First-principles data

Within r²SCAN+rVV10//rev-vdW-DF2, the C(CH₃)CH₂CH₂CHCHCH ring adsorbed on Mo(110) (remark: the same calculation in rev-vdW-DF2 missed its lab check on binding energies) is found to have a harmonic Gibbs free energy of adsorption at 10 Pa and 200 °C of -1.59 eV, a harmonic Gibbs free energy of adsorption at 10 Pa and 300 °C of -1.29 eV and a harmonic Gibbs free energy of adsorption at 10 Pa and 400 °C of -0.99 eV. Within optB88-vdW//rev-vdW-DF2, SiH₂Br₂* on the Si-terminated hexagonal MoSi₂(101̄1) surface (remark: the same calculation in rev-vdW-DF2 missed its lab check on binding energies) is found to have a harmonic Gibbs free energy of adsorption at 10 Pa and 200 °C of 0.65 eV, a harmonic Gibbs free energy of adsorption at 10 Pa and 300 °C of 0.89 eV and a harmonic Gibbs free energy of adsorption at 10 Pa and 400 °C of 1.13 eV. Within rev-vdW-DF2, C₂H₄_ads on ruthenium (101̄5) (remark: this method missed its lab check on binding energies) is found to have a harmonic Gibbs free energy of adsorption at 10 Pa and 200 °C of -0.60 eV, a harmonic Gibbs free energy of adsorption at 10 Pa and 300 °C of -0.35 eV and a harmonic Gibbs free energy of adsorption at 10 Pa and 400 °C of -0.11 eV. Within r²SCAN+rVV10//rev-vdW-DF2, N2 adsorbed on Al/Ni-terminated NiAl(110) (remark: the same calculation in rev-vdW-DF2 missed its lab check on binding energies) is found to have a harmonic Gibbs free energy of adsorption at 10 Pa and 200 °C of 0.85 eV, a harmonic Gibbs free energy of adsorption at 10 Pa and 300 °C of 1.07 eV and a harmonic Gibbs free energy of adsorption at 10 Pa and 400 °C of 1.28 eV. Within optB88-vdW//rev-vdW-DF2, PF3 adsorbed on Si-terminated NiSi2(111) (remark: the same calculation in rev-vdW-DF2 missed its lab check on binding energies) is found to have a harmonic Gibbs free energy of adsorption at 10 Pa and 200 °C of 0.78 eV, a harmonic Gibbs free energy of adsorption at 10 Pa and 300 °C of 1.01 eV and a harmonic Gibbs free energy of adsorption at 10 Pa and 400 °C of 1.23 eV. Within optB88-vdW//rev-vdW-DF2, SiH₂F₂_ads on tungsten (110) (remark: the same calculation in rev-vdW-DF2 missed its lab check on binding energies) is found to have a harmonic Gibbs free energy of adsorption at 10 Pa and 200 °C of -0.90 eV, a harmonic Gibbs free energy of adsorption at 10 Pa and 300 °C of -0.65 eV and a harmonic Gibbs free energy of adsorption at 10 Pa and 400 °C of -0.40 eV. Within RPBE//rev-vdW-DF2, TiCl₄ on the γ-TiAl(110) surface terminated by Al (remark: the same calculation in rev-vdW-DF2 missed its lab check on binding energies) is found to have a harmonic Gibbs free energy of adsorption at 10 Pa and 200 °C of 0.08 eV, a harmonic Gibbs free energy of adsorption at 10 Pa and 300 °C of 0.34 eV and a harmonic Gibbs free energy of adsorption at 10 Pa and 400 °C of 0.61 eV. Within rev-vdW-DF2, SiH3F adsorbed on Si-terminated tetragonal WSi2(112) (remark: this method missed its lab check on binding energies) is found to have a harmonic Gibbs free energy of adsorption at 10 Pa and 200 °C of 0.77 eV, a harmonic Gibbs free energy of adsorption at 10 Pa and 300 °C of 0.97 eV and a harmonic Gibbs free energy of adsorption at 10 Pa and 400 °C of 1.17 eV.